DFT results

optB88-vdW//rev-vdW-DF2 predicts that adsorbed cyclo-CH2CH2CH2CHCH on the (111) surface of platinum (remark: the same calculation in rev-vdW-DF2 missed its lab check on binding energies) has a ΔG_ads (harmonic approximation, 200 °C, 10 Pa) of -0.31 eV, a ΔG_ads (harmonic approximation, 300 °C, 10 Pa) of -0.03 eV and a ΔG_ads (harmonic approximation, 400 °C, 10 Pa) of 0.25 eV.

rev-vdW-DF2 predicts that Cu(hfac)2 adsorbed on Al/Cu-terminated θ-CuAl2(101) (hfac: hexafluoroacetylacetonate) (remark: this method missed its lab check on binding energies; a bond is so stretched that an adsorbate may be little more than its pieces; some starts fell apart, so it may be short-lived) has a ΔG_ads (harmonic approximation, 200 °C, 10 Pa) of -2.45 eV, a ΔG_ads (harmonic approximation, 300 °C, 10 Pa) of -2.16 eV and a ΔG_ads (harmonic approximation, 400 °C, 10 Pa) of -1.87 eV.

optB88-vdW//rev-vdW-DF2 predicts that cyclo[C(CHCH3)CHCHCHCH] adsorbed on Al-terminated Ni2Al3(10-11) (remark: the same calculation in rev-vdW-DF2 missed its lab check on binding energies) has a ΔG_ads (harmonic approximation, 200 °C, 10 Pa) of -1.47 eV, a ΔG_ads (harmonic approximation, 300 °C, 10 Pa) of -1.18 eV and a ΔG_ads (harmonic approximation, 400 °C, 10 Pa) of -0.89 eV.

RPBE//rev-vdW-DF2 gives Al(CH3)I2* on Al/Cu-terminated η2-CuAl(001), Miller indices in the b < c < a setting (remark: the same calculation in rev-vdW-DF2 missed its lab check on binding energies) a ΔG_ads (harmonic approximation, 200 °C, 10 Pa) of 0.09 eV, a ΔG_ads (harmonic approximation, 300 °C, 10 Pa) of 0.37 eV and a ΔG_ads (harmonic approximation, 400 °C, 10 Pa) of 0.64 eV.

RPBE//rev-vdW-DF2 gives F adatom on Rh(100) (remark: the same calculation in rev-vdW-DF2 missed its lab check on binding energies) a ΔG_ads (harmonic approximation, 200 °C, 10 Pa) of -2.53 eV, a ΔG_ads (harmonic approximation, 300 °C, 10 Pa) of -2.32 eV and a ΔG_ads (harmonic approximation, 400 °C, 10 Pa) of -2.12 eV.

optB88-vdW//rev-vdW-DF2 predicts that MeCpH adsorbed on Si-terminated ZrSi2(021) (axes c < a < b) (MeCpH: 1-methylcyclopentadiene) (remark: the same calculation in rev-vdW-DF2 missed its lab check on binding energies) has a ΔG_ads (harmonic approximation, 200 °C, 10 Pa) of -0.03 eV, a ΔG_ads (harmonic approximation, 300 °C, 10 Pa) of 0.27 eV and a ΔG_ads (harmonic approximation, 400 °C, 10 Pa) of 0.56 eV.

rev-vdW-DF2 predicts that adsorbed AlCl2F on the Al-terminated ZrAl3(110) slab in the D0₂₃ structure (remark: this method missed its lab check on binding energies) has a ΔG_ads (harmonic approximation, 200 °C, 10 Pa) of -1.00 eV, a ΔG_ads (harmonic approximation, 300 °C, 10 Pa) of -0.74 eV and a ΔG_ads (harmonic approximation, 400 °C, 10 Pa) of -0.48 eV.

optB88-vdW//rev-vdW-DF2 predicts that SiF3I bound to the Si-terminated (210) face of HfSi (unit cell with b < c < a) (remark: the same calculation in rev-vdW-DF2 missed its lab check on binding energies) has a ΔG_ads (harmonic approximation, 200 °C, 10 Pa) of 0.45 eV, a ΔG_ads (harmonic approximation, 300 °C, 10 Pa) of 0.69 eV and a ΔG_ads (harmonic approximation, 400 °C, 10 Pa) of 0.93 eV.